Computed values

With PBEsol + SOC, we obtain for IrTe2 (space group P-3m1) a resistivity temperature coefficient α at 300 K of 0.35 % per K, a 77 K resistivity of 7.3 μΩ-cm, a lowest 8 nm nanowire resistivity among the three axes at 300 K of 47 μΩ-cm, a current-weighted electron mean free path at 300 K of 4.4 nm, a Drude momentum relaxation time at 300 K of 6.3 fs and an electronic part of the thermal conductivity at 300 K derived from the electrical resistivity via the W–F law of 20 W m⁻¹ K⁻¹.
Calculations on TeSe3O (space group P1, No. 1) with HSE06 + SOC yield an intrinsic S at 900 K of -302 uV/K.
Calculations on holmium chromate (HoCrO4) (space group I4_122, No. 98) with r2SCAN+U yield a vibrational Helmholtz free energy at 50 K of 69 meV atom⁻¹, a vibrational Helmholtz free energy at 100 K of 68 meV atom⁻¹, a vibrational Helmholtz free energy at 200 K of 58 meV atom⁻¹, a vibrational Helmholtz free energy at 298 K of 40 meV atom⁻¹, a vibrational Helmholtz free energy at 600 K of -49 meV atom⁻¹ and a vibrational Helmholtz free energy at 1000 K of -222 meV atom⁻¹.
With r²SCAN, we obtain for γ''-Ni3Nb a largest phonon frequency in the Brillouin zone of 264 cm⁻¹, a first moment of the normalized phonon density of states of 192 cm⁻¹, a Debye temperature from the mean lattice vibrational frequency of 368 K, a largest gap in the phonon spectrum of 0 cm⁻¹, a zero-point energy (ZPE) of 35.6 meV atom⁻¹ and a specific heat at constant volume at 298 K of 0.344 kJ/(kg K).
Calculations on ZnScRhO4 (space group Imma) with r²SCAN yield a volume of 11.3 Å^3/atom.
Calculations on electrons in Rb2Ba3Cu2Sb2S10 (space group C2/m) with HSE06 + SOC yield a thermopower at 900 K for a doping level of 1e+18 cm⁻³ of -691 uV/K, a thermopower at 900 K for a doping level of 1e+19 cm⁻³ of -493 uV/K, a thermopower at 900 K for a doping level of 1e+20 cm⁻³ of -296 uV/K and a thermopower at 900 K for a doping level of 1e+21 cm⁻³ of -108 uV/K.
Calculations on AgNaF4 (space group I4/mcm, No. 140) with r²SCAN yield a conduction-band Fröhlich electron–phonon coupling constant of 6.63 and an average longitudinal optical (LO) phonon energy of 38 meV.
With r2SCAN + SOC, we obtain for HgZn2S3 (space group Fdd2) a Seebeck coefficient at zero doping and 900 K with 1/τ(E) ∝ DOS(E) of -788 uV/K.
Calculations on CdHgSeS (space group R3m, No. 160) with r2SCAN+rVV10 yield a dν/dP of the highest-wavenumber mode of 6.6 cm-1/GPa, a Grüneisen parameter γi of the highest-wavenumber mode of 1.52, a min. Grüneisen γ (modes ≥ 50 cm-1) of 1.0 and a B of 58 GPa.
With r2SCAN+rVV10, we obtain for TlGdSe2 (space group R-3m) (at 300 K) a cutoff frequency for 50% of the phonon heat transport in 100 nm grains of 57 cm⁻¹ and a cutoff frequency for 90% of the phonon heat transport in 100 nm grains of 146 cm⁻¹.
With r²SCAN, we obtain for CaSi7N10 (space group Pc) a powder d_eff of 0.94 pm/V, a largest nonlinear optical coefficient d with fundamental and second harmonic polarised in the same direction of 2.05 pm/V and a Miller's rule coefficient Δ of 0.039 pm/V.
With r2SCAN+U, we obtain for iron orthogermanate (Fe2GeO4) (space group I4_1/a, No. 88) (T/K = 600) a phononic part of the thermal conductivity of 6.6 W m⁻¹ K⁻¹, an isotopically pure lattice thermal conductivity of 6.6 W m⁻¹ K⁻¹, a lattice thermal conductivity κL for 100 nm grains of 5.1 W m⁻¹ K⁻¹, a lattice component of thermal diffusivity of 1.8 mm²/s, a volumetric heat capacity at constant volume of 3.59 MJ/(m³ K) and a heat-capacity-weighted anharmonic phonon linewidth as a percentage of frequency of 3.9.
Calculations on BaSc2(SeO3)4 (space group P-1) with r²SCAN yield a highest polar longitudinal optical phonon frequency of 881 cm⁻¹.
Calculations on FeGeSbO6 (space group P4_2nm, No. 102) with r2SCAN+U and HSE06 (remark: signs depend on the cell's orientation) yield a piezoelectric charge coefficient d15 of 0.7 pC/N, a piezoelectric charge coefficient d31 of 0.1 pC/N and a piezoelectric charge coefficient d33 of -0.1 pC/N.
Calculations on holes in MoZnMg2O6 (space group R3, No. 146) with r2SCAN + SOC yield a thermopower at 300 K for a doping level of 1e+18 cm⁻³ of 670 uV/K, a thermopower at 300 K for a doping level of 1e+19 cm⁻³ of 472 uV/K, a thermopower at 300 K for a doping level of 1e+20 cm⁻³ of 282 uV/K and a thermopower at 300 K for a doping level of 1e+21 cm⁻³ of 121 uV/K.
Calculations on MgK4Br6 (space group R-3c, No. 167) with r2SCAN+rVV10 yield an average self-force constant of K of 29 N/m, an average self-force constant of Mg of 69 N/m and an average self-force constant of Br of 44 N/m.
Calculations on conduction electrons in In2Te2Se (space group Cc, No. 9) with HSE06 + SOC yield a thermopower at 300 K for a doping level of 1e+18 cm⁻³ of -258 uV/K, a thermopower at 300 K for a doping level of 1e+19 cm⁻³ of -99 uV/K and a thermopower at 300 K for a doping level of 1e+20 cm⁻³ of -59 uV/K.
Calculations on CaBi2S4 (space group Pnma) with r2SCAN+rVV10 yield a root-mean-square displacement of sulfur atoms along a at 298 K of 0.112 Å, an rms displacement of S along the b axis at 298 K of 0.097 Å and a S c-axis RMS displacement at 298 K of 0.119 Å.
Calculations on Na2MoO6Se (space group P2_13, No. 198) with r²SCAN yield an effective e33 along the optimum direction of 0.37 C m⁻², a max. longitudinal piezo coefficient d of 6.0 pC/N, a maximum shear piezoelectric coefficient d of 10.3 pC/N, an abs(dh) of 0.0 pC/N, a maximum longitudinal piezoelectric voltage coefficient of 73.9 mV m/N and a max. thickness-mode k² of 1.9 %.
Calculations on W2SnO8 (space group P2/c, No. 13) with r²SCAN yield a √⟨u²⟩ per Cartesian component for Sn at 298 K of 0.067 Å, a √⟨u²⟩ per Cartesian component for W at 298 K of 0.064 Å and a √⟨u²⟩ per Cartesian component for O at 298 K of 0.083 Å.
Calculations on Sn2LaCa (space group Amm2, No. 38) with PBEsol + SOC yield an electron–phonon mass-enhancement parameter λ of 0.37, a partial λ of the lowest three phonon branches relative to λ_tot of 32 %, a SC transition temperature (Tc) of 0.12 K, an anisotropic superconducting transition temperature of 0.15 K, a superconducting transition temperature from the McMillan formula of 0.14 K and a critical temperature Tc estimated with the Allen–Dynes equation of 0.14 K.
With r2SCAN+rVV10, we obtain for Sc3AsTe3 (space group P21/m) a root-mean-square displacement of tellurium atoms along a at 298 K of 0.092 Å, an rms displacement of Te along the b axis at 298 K of 0.093 Å and a Te c-axis RMS displacement at 298 K of 0.094 Å.
With r²SCAN, we obtain for orthorhombic bismuth metasilicate (space group Cmc2_1, No. 36) a conduction-band Fröhlich electron–phonon coupling constant of 2.45, an electron polaron binding energy of 122 meV, an electron polaron effective mass of 0.83 m_0, a hole Fröhlich parameter αh of 4.48, a binding energy of the hole polaron of 232 meV and an average longitudinal optical (LO) phonon energy of 48 meV.
With r2SCAN + SOC, we obtain for conduction electrons in double perovskite BYNO a thermopower at 600 K for a doping level of 1e+18 cm⁻³ of -739 uV/K, a thermopower at 600 K for a doping level of 1e+19 cm⁻³ of -541 uV/K, a thermopower at 600 K for a doping level of 1e+20 cm⁻³ of -343 uV/K and a thermopower at 600 K for a doping level of 1e+21 cm⁻³ of -148 uV/K.